- K<sub>3</sub>Sc<sub>3</sub>Se<sub>5</sub>Te in Cm: HSE volume 27.2 Å^3/atom
- B<sub>2</sub>C<sub>8</sub>HgN<sub>8</sub> in P-3m1: r2SCAN+D3(BJ) (remark: doubtful) orientationally averaged effective hole mass (harmonic average) 3.553 mₑ
- HgMgTe<sub>2</sub> in P-4m2, +1% biaxial strain in the (001) plane: BLYP wavenumber of the lowest-lying optical phonon at the Brillouin zone centre (negative if imaginary) 29.81 cm-1
- Ge3Si6C in Cm: TPSS (remark: doubtful: the gap is so narrow that the bands may be crossed or inverted) theoretical energy gap 0.03 eV
- AtCa<sub>2</sub>O<sub>6</sub>Rb in R-3: r²SCAN (remark: without LO-TO splitting) highest phonon wavenumber at q = 0 (without LO–TO splitting) 682 cm-1
- Cd<sub>3</sub>Te<sub>4</sub>Zn in Amm2, +1.5% uniaxial strain along [100]: r²SCAN (remark: without LO-TO splitting) highest phonon wavenumber at q = 0 (without LO–TO splitting) 161 cm-1
- NbN in Pm-3m, on the lattice of NbO: HSE near-Fermi-level density of states (DOS, window half-width ≈ 0.2 eV) 0.685 states/eV per atom
- Be<sub>2</sub>Se<sub>3</sub>TeZn<sub>2</sub> in Pm, -2% biaxial strain in the (100) plane: HSE12 theoretical energy gap 2.51 eV
- Ga<sub>2</sub>Zr in Cmcm: GGA-PBEsol near-Fermi-level density of states (DOS, window half-width ≈ 0.2 eV) 0.601 states/eV per atom
- Bi<sub>2</sub>O<sub>8</sub>Sr<sub>3</sub> in R-3m: HISS+SOC wavenumber of the lowest-lying optical phonon at the Brillouin zone centre (negative if imaginary) -116.6 cm-1
- BeN<sub>2</sub>Sr<sub>2</sub> in I4/mmm, on the lattice of Ca2BeN2: PBE0-1/3 theoretical E<sub>g</sub> (direct) 3.377 eV
- GaLiSTe in Cc: r²SCAN ε(0) 8.7